Calculated properties

La2CoIr3P4 (P-4m2, #115) / DFT-r2SCAN / compression modulus: 166 GPa
Sr2Rh3As4 (P4mm, #99) / DFT-r2SCAN / σ_abs/V for a small spherical nanoparticle in water at λ = 400–700 nm: 23 μm²/μm³ / σ_abs/V for a small spherical nanoparticle in water at λ = 700–1350 nm: 5.8 μm²/μm³
MnAl2Sb2(PO4)6 (R-3) / r²SCAN+U / conduction-band effective mass: 1.10 m_0
Ir2AgGa2 (P4/mbm) / DFT-r2SCAN / unscreened plasma frequency: 4.65 eV / rms Fermi velocity ⟨v_F²⟩^(1/2): 5.76 ×10⁵ m/s / ρ0 × λ: 14.3 ×10⁻¹⁶ Ω m² / smallest intraband plasma frequency: 4.49 eV / maximum plasma frequency: 4.94 eV / figure of merit ρλ along the optimal transport axis: 11.6 ×10⁻¹⁶ Ω m²
C16H10O5 (Pc, #7) / DFT-HSE06 / calculated band-gap energy: 4.29 eV
Ti2NbIr (Fm-3m, #225) / DFT-r2SCAN / wavelength of the reflectance dip: 660 nm / reflectivity at the dip: 54 %
BaCaZrSnO6 (F-43m, #216) / DFT-r2SCAN / electric field gradient (EFG) Vzz at barium nuclei: 0.00 ×10²¹ V/m² / electric field gradient (EFG) Vzz at calcium nuclei: 0.00 ×10²¹ V/m² / electric field gradient (EFG) Vzz at zirconium nuclei: 0.00 ×10²¹ V/m² / electric field gradient (EFG) Vzz at tin nuclei: 0.00 ×10²¹ V/m² / electric field gradient (EFG) Vzz at oxygen nuclei: 3.58 ×10²¹ V/m² / EFG asymmetry (O): 0.75
Ta3Nb4Sn (P4/mmm) / DFT-r2SCAN / reflectance (λ = 450 nm): 46 % / reflectance (λ = 550 nm): 53 % / reflectance (λ = 633 nm): 58 % / reflectance (λ = 650 nm): 59 %
La2Cu3AgGe4 (P-4m2) / DFT-r2SCAN / average Bader charge of La: 1.55 e / average Bader charge of Cu: -0.25 e / average Bader charge of Ag: -0.38 e / average Bader charge of Ge: -0.49 e
LiClO4 (Pnma) / DFT-r2SCAN / magnitude of e²qQ/h at the Cl site: 1.66 MHz / highest ν_NQR(Cl): 0.857 MHz
Ca3Ag2Zn2Sb4 (P-3m1, #164), 121Sb Mössbauer spectrum / r²SCAN+rVV10 / mean IS (vs. InSb): 1.50 mm/s
Au7In2SnSb2 (C2/m, #12) / DFT-r2SCAN / bare Drude plasma energy: 5.39 eV / smallest principal value of unscreened ħω_p: 2.86 eV / lowest plasmon energy: 10.97 eV / localised surface plasmon Q factor (−ε1/ε2) for 633 nm light: 0.79 / opaque-surface solar absorptance α_sol: 27 % / visible light transmission (VLT) through a 10 nm film: 21 %
MnRhTe4 (P2/m, #10) / r²SCAN+rVV10 / modulus of rigidity (G): 18.9 GPa / Young's modulus: 49.7 GPa / Poisson coefficient: 0.32 / crystallographic density Dx: 7.35 g/cc / bulk modulus (K): 42.4 GPa / elastic anisotropy (universal index): 1.3
Y3ZnTe (C2/m) / r²SCAN+rVV10 / C11: 105 GPa / C12: 53.1 GPa / C13: 31.3 GPa / C22: 103 GPa / C23: 26.7 GPa / C33: 117 GPa
Na2ZnH4 (Pnma) / DFT-r2SCAN / hole effective mass along the b axis: 1.9 m_0 / hole effective mass along the a axis: 2.1 m_0 / effective mass of holes in the c direction: 3.1 m_0
BaSrGeO4 (P212121, #19) / DFT-HSE06 / calculated smallest direct band-gap energy Eg,dir: 5.84 eV / calculated electronic band gap Eg with SOC included: 5.83 eV
C12H10Cu3N36O2 (P-1, #2) / r²SCAN+rVV10 / C44: 32.5 GPa / C55: 17.8 GPa / C66: 10.1 GPa / C14: -0.3 GPa / C15: 2.3 GPa / C16: -2.5 GPa
SrCaAsBr (R3m, #160) / r²SCAN+rVV10 / splitting of the top two valence bands: 0.00 eV
epsilon-hafnium dihydride / DFT-r2SCAN / ε2 at 3 eV excluding the intraband (Drude) term: 12 / ε2 at 5 eV excluding the intraband (Drude) term: 4.8
BiMgMn2O6 (R3) / r²SCAN+U / ΔEf: -1.96 eV/atom
Sr2SnGe (Amm2, #38) / DFT-r2SCAN / wavelength of the reflectance dip: 500 nm / reflectivity at the dip: 42 %
BaAu6Al (P4/mmm, #123) / DFT-r2SCAN / average volume per atom: 21.8 Å3/atom
CaSc3Pd4 (P4/mmm) / DFT-r2SCAN / unscreened plasma frequency: 5.26 eV / rms Fermi velocity ⟨v_F²⟩^(1/2): 6.09 ×10⁵ m/s / ρ0 × λ: 11.5 ×10⁻¹⁶ Ω m² / smallest intraband plasma frequency: 4.50 eV / maximum plasma frequency: 5.60 eV / figure of merit ρλ along the optimal transport axis: 10.3 ×10⁻¹⁶ Ω m²
Ce3GaBr3 (Pm-3m, #221) / r²SCAN+rVV10 / ε2 at 3 eV excluding the intraband (Drude) term: 3.7 / ε2 at 5 eV excluding the intraband (Drude) term: 4.2